According to DFT-r2SCAN, calcium bismuthide in No. 164 (remark: doubtful: it relaxed to a cell whose proportions differ from the given one's by over 8%) has a lowest zone-centre optic mode frequency (negative when imaginary) of 58.53 cm-1.
At the DFT-r2SCAN level, VGaO3 in No. 148 shows a lowest zone-centre optic mode frequency (negative when imaginary) of 172.7 cm-1.
According to DFT-HSE06, BaVN3 in No. 63 (at 8 gigapascals) has a lowest zone-centre optic mode frequency (negative when imaginary) of -415.3 cm-1.
According to HSE12, CaZrPd2 in No. 123 has a lowest zone-centre optic mode frequency (negative when imaginary) of 89.50 cm-1.
At the PET-OMAD-S (machine-learned potential) level, B4CO4 in No. 82 shows a lowest zone-centre optic mode frequency (negative when imaginary) of 463.0 cm-1, an average κ_L at 300 K of 129.0 W/(m·K), a κ_ph(300 K) perpendicular to the c axis of 134.9 W/(m·K), a lattice contribution to the c-axis thermal conductivity at 300 K of 117.2 W/(m·K) and an average lattice thermal conductivity of the isotopically pure crystal at 300 K of 136.6 W/(m·K).
At the DFT-r2SCAN level, Ru2AgCu3 in No. 38 (at 3 gigapascals) shows a lowest zone-centre optic mode frequency (negative when imaginary) of 57.73 cm-1.
At the PET-MAD-S 1.6 (machine-learned potential) level, SrMg2H6 in No. 162 (-2.25% (11-20) biaxial strain) shows a lowest zone-centre optic mode frequency (negative when imaginary) of 19.27 cm-1.
At the DFT-r2SCAN level, Sr2Ca2Sb2S in No. 139 shows a lowest zone-centre optic mode frequency (negative when imaginary) of 48.47 cm-1.